{"formula": "ordered AlSb0.25As0.5P0.25", "sg": "No. 111", "xc": "PBE", "E_f [eV/atom]": -0.4}
{"formula": "SnGe2SeTe2", "sg": "No. 156", "case": "neutral Ge vacancy (VGe) (next to 3 Se and 3 Te), 24-site supercell, all Δμ = 0 relative to the elemental phases", "xc": "r²SCAN", "remark": "doubtful: it includes the strain energy of another functional's geometry", "energy of formation [eV]": 0.3}
{"formula": "ordered In0.5Ga0.5Se", "sg": "No. 156", "xc": "PBE+D3(BJ)", "E_f [eV/atom]": -0.5}
{"formula": "C14 Be2Fe", "xc": "PBEsol", "calculated band-gap energy [eV]": 0.0, "measured": "band gap = 0 eV (a metal, no gap)"}
{"formula": "ordered Mg0.5Cd0.5S0.5Se0.5", "sg": "No. 156", "case": "(11-20)-oriented surface, 8.3 Å thick film", "xc": "PBE0@PBE", "ionization potential (IP) [eV]": 7.0}
{"formula": "rock-salt HfN", "sg": "Fm-3m", "case": "(001) surface, 11.3 Å film", "xc": "PW91", "workfunction [eV]": 2.3, "measured": "HfN (Fm-3m): work function = 3.7 eV"}
{"formula": "ordered Sn0.5Ge0.25Si0.25", "sg": "No. 156", "case": "neutral Sn vacancy (VSn) (next to 1 Ge and 3 Sn), 36-site supercell, all Δμ = 0 relative to the elemental phases", "xc": "PBE", "energy of formation [eV]": 0.0}
{"formula": "ZrPtSi2", "sg": "Pmc21", "case": "(010) surface, 13.9 Å film", "xc": "PBE", "workfunction [eV]": 3.0}